Task: estimate the GGA-PBEsol result for trigonal CoPt2Si6 in P-3m1.
Answer: formation energy -0.5 eV atom⁻¹

Task: estimate the PBE+U result for tetragonal EuNd2Se4 in I-42d.
Answer: formation energy -2.2 eV atom⁻¹

Task: estimate the LAK result for tetragonal Al8Fe4Zr in I4/mmm (magnetic ordering: ferromagnetic) (remark: doubtful: it includes the strain energy of another functional's geometry).
Answer: formation energy -0.3 eV atom⁻¹

Q: What does PET-OMat-S (machine-learned potential) give for ZrZn3 in Pm-3m?
A: The formation energy is -0.3 eV atom⁻¹.

Q: What does MS2 give for rhombohedral CGe4Si4Zr in R3m (remark: doubtful: it includes the strain energy of another functional's geometry)?
A: The formation energy is 0.3 eV atom⁻¹.

Q: What does GGA-PBEsol give for tetragonal CrHg2O4 in I4/mmm (remark: doubtful: it includes the strain energy of another functional's geometry)?
A: The formation energy is -0.8 eV atom⁻¹.

Task: estimate the PBE+U result for CaCuFeF6 in P-31c.
Answer: formation energy -2.8 eV atom⁻¹

Q: What does PET-OMat-S (machine-learned potential) give for cubic AlMoTi2 in Fm-3m?
A: The formation energy is -0.3 eV atom⁻¹.

Q: What does MACE-MPA-0 (machine-learned potential) give for monoclinic HfSe4Zr in Pc?
A: The formation energy is -1.2 eV atom⁻¹.

Task: estimate the GGA-PBEsol result for cubic BPd3Y in Pm-3m.
Answer: formation energy -0.6 eV atom⁻¹

Q: What does PET-OMat-S (machine-learned potential) give for trigonal AsGa6N3P2 in P31m?
A: The formation energy is -0.2 eV atom⁻¹.

Task: estimate the LDA result for Zn8S7Se in P3m1.
Answer: formation energy -0.9 eV atom⁻¹